Computed values

1. CsBaSb (cesium barium antimonide) (No. 129): HSE06 under pressure (with r2SCAN+rVV10's cells and pressures) HSE06 gap's slope with the logarithm of the volume -2.55 eV, least direct HSE06 gap's slope with the logarithm of the volume -2.47 eV
2. Cs₅AuAs₂ (cesium gold arsenide) (No. 166): HSE06 under pressure (with r2SCAN+rVV10's cells and pressures) HSE06 gap's slope with the logarithm of the volume 1.78 eV
3. Ca2Sn (Pnma): HSE06 under pressure (with r2SCAN's cells and pressures) HSE06 gap's slope with the logarithm of the volume 4.47 eV, least direct HSE06 gap's slope with the logarithm of the volume 4.47 eV
4. Cs2Se (Pbca): HSE06, on r2SCAN's cells HSE06 gap's slope with the logarithm of the volume -2.74 eV, HSE06 gap's slope with pressure 402.1 meV per GPa
5. KCuZnTe₂ (potassium copper zinc telluride) (No. 119): HSE06 under pressure (with r2SCAN's cells and pressures) HSE06 gap's slope with the logarithm of the volume -2.92 eV, least direct HSE06 gap's slope with the logarithm of the volume -3.39 eV
6. dicesium oxide (Cs₂O) (No. 62): HSE06 under pressure (with r2SCAN+rVV10's cells and pressures) HSE06 gap's slope with the logarithm of the volume -5.52 eV, least direct HSE06 gap's slope with the logarithm of the volume -5.39 eV
7. ZnK₂SiTe₄ (No. 5): HSE06, on r2SCAN's cells HSE06 gap's slope with the logarithm of the volume 2.59 eV, HSE06 gap's slope with pressure -198.8 meV per GPa
8. CaAl₂Se₄ (calcium aluminum selenide) (No. 125): HSE06, on r2SCAN's cells HSE06 gap's slope with the logarithm of the volume 0.97 eV, HSE06 gap's slope with pressure -26.9 meV per GPa
9. K2NaSe2Br (P63/mmc): HSE06 under pressure (with r2SCAN+rVV10's cells and pressures) HSE06 gap's slope with the logarithm of the volume -0.74 eV, least direct HSE06 gap's slope with the logarithm of the volume -0.74 eV
10. Cs₃PtI (cesium platinum iodide) (No. 221): HSE06 under pressure (with r2SCAN+rVV10's cells and pressures) HSE06 gap's slope with the logarithm of the volume 4.48 eV, least direct HSE06 gap's slope with the logarithm of the volume 4.96 eV
11. Cr(OH)2 (I4122): HSE06 under pressure (with r2SCAN's cells and pressures) HSE06 gap's slope with the logarithm of the volume -0.89 eV, least direct HSE06 gap's slope with the logarithm of the volume -2.02 eV
12. LaCa₄SbTe₄ (No. 71): HSE06, on PBEsol's cells HSE06 gap's slope with the logarithm of the volume 2.65 eV, HSE06 gap's slope with pressure -62.2 meV per GPa
13. TlRa₂TaO₆ (thallium radium tantalum oxide) (No. 225): HSE06 under pressure (with r2SCAN's cells and pressures) HSE06 gap's slope with the logarithm of the volume -10.13 eV, least direct HSE06 gap's slope with the logarithm of the volume -12.97 eV
14. Hf-Au-Al compound HfAuAl (No. 216): HSE06, on r2SCAN's cells HSE06 gap's slope with the logarithm of the volume -1.56 eV, HSE06 gap's slope with pressure 11.5 meV per GPa
15. K2TlAc3Se6 (C2/m): HSE06, on r2SCAN+rVV10's cells HSE06 gap's slope with the logarithm of the volume 5.01 eV, HSE06 gap's slope with pressure -145.8 meV per GPa
16. Tl₂ZnBr₄ (thallium zinc bromide) (No. 132): HSE06, on r2SCAN+rVV10's cells HSE06 gap's slope with the logarithm of the volume 4.73 eV, HSE06 gap's slope with pressure -284.1 meV per GPa